Crystal; Space group; Functional; Remark; Maximum zone-center phonon frequency (no LO-TO splitting) [cm^-1]
Mg(HSeO3)2; P21/c; DFT-r2SCAN; without LO-TO splitting; 2948
Na4FeO3; Cc; r2SCAN+U; without LO-TO splitting; 584
Ba3SrFe2O9; P-3m1; r2SCAN+U; "has imaginary modes; without LO-TO splitting"; 683
Ba5Ta2O9Cl2; P63/mmc, no. 194; DFT-r2SCAN; "has imaginary modes; without LO-TO splitting"; 833
defect chalcopyrite CdAl2Te4; -; r2SCAN+rVV10; without LO-TO splitting; 331
Pt2CuIn; P4/mmm, no. 123; DFT-r2SCAN; without LO-TO splitting; 193
InHfSbO6; P-31c, no. 163; DFT-r2SCAN; without LO-TO splitting; 686
BaV(BF4)F6; Pnma, no. 62; DFT-r2SCAN; "has imaginary modes; without LO-TO splitting"; 1105